Computed values

We ran vdW-DF2 on the SiH₃ adsorption complex on clean Mo(110) (coverage 0.89 × 10¹⁴ cm⁻², molecular state) (remark: the same calculation in r2SCAN+rVV10 missed its lab check; at best metastable, as a reacted form is lower in r2SCAN+rVV10) and found that its adsorption energy (negative if bound) is -2.82 eV.